We ran DFT-PBEsol on Pb₄Se₂STe (Cm) (-1% uniaxial strain along [001]) and found that its energy relative to the unstrained structure is 0.473 meV atom⁻¹ and its uniaxial stress (+ tensile, − compressive) is -0.518 GPa.
When MoTaNb2C2 (P3m1) is calculated with PET-OMAD-S (machine-learned potential), the elastic constant C44 is 49.86 GPa, the Poisson's ratio (Hill) is 0.334, the isotropic aggregate VP is 5.696 km/s, the polycrystalline shear wave velocity is 2.843 km/s and the elastic Debye temperature θD is 400.4 K.
We ran DFT-HSE06 on chalcopyrite MgSnP₂ (remark: doubtful: it includes the strain energy of another functional's geometry) and found that its formation energy per atom is -0.4 eV atom⁻¹.
We ran DFT-HSE06 on HfAu₂Cu (P4/mmm) (on the lattice of TaAu2Cu) and found that its N(E) within ~0.2 eV of EF is 0.433 states/eV per atom.